We ran DFT-r2SCAN on SrPbGeO4 in P212121 and found that its dNN(Ge–O) is 1.74 Å, its dNN(Pb–O) is 2.25 Å and its dNN(Sr–O) is 2.47 Å.
When hexagonal Ta₄Co₃ in P6/mmm is calculated with DFT-r2SCAN, the minimum Co–Co interatomic distance is 2.42 Å and the minimum Ta–Ta interatomic distance is 2.51 Å.
When orthorhombic ZrMoFe in Amm2 is calculated with DFT-r2SCAN, the dNN(Mo–Fe) is 2.53 Å, the minimum Fe–Fe interatomic distance is 2.56 Å, the minimum Mo–Mo interatomic distance is 2.58 Å and the dNN(Zr–Fe) is 2.96 Å.
When monoclinic NbP₃O₉ in Cc is calculated with DFT-r2SCAN, the dNN(P–O) is 1.48 Å and the dNN(Nb–O) is 2.11 Å.
We ran r2SCAN+rVV10 on triclinic C₁₄H₁₀CuN₂O₈ in P1̄ and found that its dNN(N–H) is 1.04 Å, its dNN(H–C) is 1.08 Å, its dNN(C–O) is 1.23 Å, its minimum C–C interatomic distance is 1.38 Å and its dNN(Cu–O) is 1.92 Å.
We ran r2SCAN+rVV10 on Ba7Bi3O2 in I4/mmm and found that its dNN(Ba–O) is 2.68 Å and its dNN(Ba–Bi) is 3.53 Å.
When rhombohedral Y₄Rh₂Pt in R3̄m is calculated with DFT-r2SCAN, the dNN(Y–Rh) is 2.93 Å and the dNN(Y–Pt) is 2.97 Å.
We ran DFT-r2SCAN on tetragonal Y₃Ge₂ in P4/mbm and found that its minimum Ge–Ge interatomic distance is 2.66 Å and its dNN(Y–Ge) is 3.00 Å.
We ran r2SCAN+rVV10 on monoclinic AcSBr in P2₁/c and found that its dNN(Ac–S) is 2.93 Å and its dNN(Ac–Br) is 3.16 Å.
When Ti7Cl16 in P21/c is calculated with r2SCAN+U, the dNN(Ti–Cl) is 2.41 Å.
When Ba4NTe2 in I4/mmm is calculated with r2SCAN+rVV10, the dNN(Ba–N) is 2.70 Å and the dNN(Ba–Te) is 3.53 Å.
We ran DFT-r2SCAN on AgPdF6 in P-1 and found that its dNN(Pd–F) is 1.91 Å and its dNN(Ag–F) is 2.11 Å.
We ran DFT-r2SCAN on TlBaScF6 in P312 and found that its dNN(Sc–F) is 2.03 Å, its dNN(Ba–F) is 2.63 Å and its dNN(Tl–F) is 2.70 Å.
When monoclinic Mn₂Pt₄Cu₃ in C2/m is calculated with DFT-r2SCAN, the minimum Cu–Cu interatomic distance is 2.59 Å, the dNN(Pt–Cu) is 2.62 Å and the dNN(Mn–Pt) is 2.67 Å.
When tetragonal YRhPtSi₂ in I4̄m2 is calculated with DFT-r2SCAN, the minimum Si–Si interatomic distance is 2.35 Å, the dNN(Pt–Si) is 2.43 Å, the dNN(Rh–Si) is 2.43 Å and the dNN(Y–Si) is 3.09 Å.
We ran DFT-r2SCAN on monoclinic CeEr₂YN₄ in P2/m and found that its dNN(Er–N) is 2.43 Å, its dNN(Ce–N) is 2.46 Å and its dNN(Y–N) is 2.46 Å.
We ran DFT-r2SCAN on tetragonal CaIr₄B₄ in P4₂/n and found that its minimum B–B interatomic distance is 1.85 Å, its dNN(Ir–B) is 2.10 Å and its dNN(Ca–B) is 2.88 Å.
We ran DFT-r2SCAN on Sc3(SeO3)4F in P63 and found that its dNN(Se–O) is 1.68 Å, its dNN(Sc–O) is 2.07 Å and its dNN(Sc–F) is 2.23 Å.
We ran DFT-r2SCAN on Ca2MgPd2 in Immm and found that its dNN(Mg–Pd) is 2.66 Å and its dNN(Ca–Pd) is 3.10 Å.
When triclinic Hg₃OCl₂ in P1̄ is calculated with r2SCAN+rVV10, the dNN(Hg–O) is 2.00 Å and the dNN(Hg–Cl) is 2.30 Å.
We ran DFT-r2SCAN on La2Au17 in R-3m and found that its minimum Au–Au interatomic distance is 2.73 Å and its dNN(La–Au) is 3.32 Å.
We ran DFT-r2SCAN on monoclinic TlYP₂S₆ in P2₁ and found that its dNN(P–S) is 1.98 Å, its dNN(Y–S) is 2.84 Å and its dNN(Tl–S) is 3.17 Å.
When tetragonal FeAuZn in P4/nmm is calculated with DFT-r2SCAN, the minimum Fe–Fe interatomic distance is 2.45 Å, the dNN(Fe–Zn) is 2.61 Å and the dNN(Au–Zn) is 2.66 Å.
We ran DFT-r2SCAN on MnRhCuAu in I-4m2 and found that its dNN(Mn–Au) is 2.68 Å, its dNN(Mn–Rh) is 2.68 Å and its dNN(Rh–Cu) is 2.68 Å.